First-principles data

Formula	Symmetry	Case	Functional	Remark	Result
CdO2Zn	C222, No. 21	-	HLE16	-	calculated electronic band gap 1.96 eV
GaGe2Mn2Zn	Cmcm, No. 63	-	HSE12s	doubtful	atomic volume 17.9 Å³/atom
Au3NaSnTe4	P-43m, No. 215	-	MS1	doubtful	average DOS within approximately ±0.2 eV of the Fermi level 0.486 states/eV per atom
MgSe2Zn	Pmn2_1, No. 31	lattice fixed to that of MgCdSe2	DFT-r2SCAN	without LO-TO splitting	highest-frequency Γ mode without LO–TO splitting 260 cm^-1
Au4Se5Te	I4/m, No. 87	-	DFT-r2SCAN	-	average DOS within approximately ±0.2 eV of the Fermi level 0.428 states/eV per atom
IrNi5	Cmmm, No. 65	-2.25% (010) biaxial strain	DFT-PBEsol	-	atomic volume 10.9 Å³/atom
Sr2AlNbO6 (strontium aluminum niobate)	I4/m, No. 87	-	DFT (LDA)	-	calculated lowest direct bandgap 3.058 eV
Al6PAs5	P-4m2	-	PET-MAD-S 1.6 (machine-learned potential)	-	atomic volume 22.5 Å³/atom
VMoSi3Ge	Cm	+3% biaxial strain in the (100) plane	DFT-PBEsol	without LO-TO splitting	highest-frequency Γ mode without LO–TO splitting 399 cm^-1
BMg2OSc6	Fm-3m, No. 225	-	WC	-	calculated electronic band gap 0.00 eV
LiAg3I4	I-42m	+1% biaxial strain in the (001) plane	DFT-PBEsol	without LO-TO splitting	highest-frequency Γ mode without LO–TO splitting 274 cm^-1
MoO4W	Cmmm, No. 65	-	DFT-PBEsol	-	polycrystalline longitudinal sound velocity 7.556 km s⁻¹; transverse wave speed cT in a polycrystalline solid 4.149 km s⁻¹; elastic Debye temperature θD 621.6 K
Cd4Mg2SSe4Te	C2/m, No. 12	-	DFT-r2SCAN	-	shortest center-to-vertex distance in the Se coordination polyhedron 2.742 angstrom; d_max from Se to its first coordination shell 2.908 angstrom
As5In6P	C222, No. 21	-	DFT-HSE06	-	calculated electronic band gap 0.52 eV
Ba3Pd3Zn3AlSi2	Cm	-	DFT-r2SCAN	without LO-TO splitting	highest-frequency Γ mode without LO–TO splitting 325 cm^-1
GeNbSi3Ti	C2, No. 5	lattice fixed to that of HfTiGeSi3	DFT-r2SCAN	-	average DOS within approximately ±0.2 eV of the Fermi level 0.272 states/eV per atom; direction-averaged Drude plasma frequency 4.103 eV; (ρλ)_avg over directions 21.96 10⁻¹⁶ Ω m²